- NiIr2Cu (P4mm): r2SCAN formation energy from the elements 0.1 eV/atom
- Sc4RhPd5 (C2/m): r2SCAN formation energy from the elements -0.9 eV/atom
- Mg4Pt2In3 (C2/m): r2SCAN formation energy from the elements -0.5 eV/atom
- NdCdPO (R-3m): r2SCAN formation energy from the elements -1.9 eV/atom
- Pb4LuSb3O13 (R3m): r2SCAN formation energy from the elements -1.8 eV/atom
- CsRb2V3F12 (P-1): r2SCAN+U formation energy from the elements -3.2 eV/atom
- Mg3MoPd12 (P4/mmm): r2SCAN formation energy from the elements -0.4 eV/atom
- ZnHf3N2 (P63/mmc): r2SCAN formation energy from the elements -1.3 eV/atom
- Ti2Nb2VB6 (Cmmm): r2SCAN formation energy from the elements -0.9 eV/atom
- Ti3P2S8 (P-3m1): r2SCAN+rVV10 formation energy from the elements -1.0 eV/atom
- LiAcBe2H8 (P-3): r2SCAN formation energy from the elements -0.4 eV/atom
- Sr5CaZn4 (P4/mmm): r2SCAN formation energy from the elements -0.1 eV/atom
- Ca3Ga2Ge3 (Cmcm): r2SCAN formation energy from the elements -0.6 eV/atom
- 2H-chromium disulfide (P63/mmc): r2SCAN+rVV10 formation energy from the elements -0.7 eV/atom
- Ag2MnSb2S6 (C2/m): r2SCAN formation energy from the elements -0.3 eV/atom
- Pd4AuSn (C2/m): r2SCAN formation energy from the elements -0.3 eV/atom